DFT results

Calculations on triclinic C13H13N4O7P [P-1] with r2SCAN+rVV10 yield a mean Bader charge (C) of 0.15 e and a mean Bader charge (H) of 0.11 e.
With r2SCAN+rVV10, we obtain for rhombohedral PuNCl [R-3m] a mean Bader charge (Pu) of 2.13 e, a mean Bader charge (N) of -1.46 e and a mean Bader charge (Cl) of -0.67 e.